Computed values

compound	space group	system	theory	remark	result
LiTaO3	R3c	LiNbO3-type structure, in tension along [2-1-10], other stresses relaxed	DFT (r2SCAN)	-	volumetric strain at a tensile strain of 1% 0.6 %; volumetric strain at a tensile strain of 2.5% 1.6 %; volumetric strain at a tensile strain of 5% 3.4 %; volumetric strain at a tensile strain of 7.5% 5.4 %; volumetric strain at a tensile strain of 8.1% 6.1 %; volumetric strain at a tensile strain of 8.8% 6.8 %
CH3C/PtSi(011), Si-terminated (axes b < a < c)	-	slab cell with a surface area of 1.58 nm²	r²SCAN+rVV10//rev-vdW-DF2	not checked against measurements; the surface itself rearranges	integral formation energy per adsorbate at 2.5 nm⁻², CH4(g)/H2(g) references 2.52 eV; integral formation energy per adsorbate at 3.8 nm⁻², CH4(g)/H2(g) references 2.52 eV; integral formation energy per adsorbate at 7.6 nm⁻², CH4(g)/H2(g) references 2.67 eV; integral formation energy per adsorbate at 8.9 nm⁻², CH4(g)/H2(g) references 2.84 eV
tetragonal (P42/nmc) phase of HfO2 doped with Ni on 9.38% of cation sites, with 4.69% of the O sites vacant for charge compensation	-	cell and ions relaxed to zero stress, single Hf29Ni3O61 SQS cell	DFT (r2SCAN)	not checked against measurements; the tetragonal cell is distorted, and is tetragonal only on average	shortest lattice parameter of the pseudocubic cell 5.073 Å; median of the three pseudocubic lattice parameters 5.073 Å; longest edge of the pseudocubic cell 5.082 Å
the reaction CH2C(C)CH2* → CH2C(C)CH* + H* on Al-terminated RuAl(100)	-	-	r²SCAN+rVV10//rev-vdW-DF2	the same calculation in rev-vdW-DF2 missed its lab check	activation barrier relative to the adsorbed reactant 1.94 eV
CH3CH2CH* → CH3CH2C* + H* on Ru(10-15)	-	-	r²SCAN+rVV10//rev-vdW-DF2	not checked against measurements	ΔE of reaction with adsorbates at infinite separation -0.73 eV
a free-standing (001) film of 6 cation layers cut from tetragonal (P42/nmc) HfO2	-	indexed on a 3.6 × 3.6 × 5.2 Å cell, with 2 HF taken up on each face per 25 Å² cell	r²SCAN+rVV10	not checked against measurements; it may have no barrier to the lower form; only metastable	⟨dM–F⟩ for surface μ_2-F 2.11 Å; mean QTAIM charge of surface F with 2 nearest-neighbour cations -0.77 e; ⟨dM–O⟩ for surface μ_2-O 1.98 Å; mean QTAIM charge of surface O with 2 nearest-neighbour cations -1.23 e; mean surface M–(μ_2-OH) distance 2.12 Å; average Bader charge of surface OH bonded to 2 cations -0.64 e
gas-phase reaction InMe2Cl + HF → InMeFCl + CH4	-	-	CCSD(T)//PBE0-D3(BJ)	not checked against measurements; the barrier from the reactants' complex may be much higher	enthalpy of activation, ΔH‡, at T = 298 K for a single step, with separated reactants as the zero of enthalpy 37.6 kJ/mol
gas-phase ion-pair formation e⁻ + Cu(allyl) → Cu⁻ + allyl⁺ + e⁻	-	-	B2GP-PLYP-D3(BJ)//ωB97X-D3(BJ)	not checked against measurements	reaction threshold energy from thermochemistry at 0 K 8.75 eV